First-principles data

crystal; symmetry; functional; formation energy from the elements [eV per atom]
YCuS2; Pnma; r2SCAN; -1.61
hexagonal SrNi; P6₃/mmc; r2SCAN+rVV10; -0.01
monoclinic Ra₃SnSi₃Se; Cc; r2SCAN+rVV10; -0.89
trigonal TmCu₃I₆; P-31m; r2SCANh; -0.84